compound & functional & remark & reaction energy with each species adsorbed separately [eV] \\
\hline
Al(CH$_3$)$_3$Cl* → Al(CH$_3$)$_3$* + Cl* step on Al-terminated D0₂₃-ZrAl$_3$(110) & RPBE//rev-vdW-DF2 & this method puts whole depositions too far uphill & -0.41 \\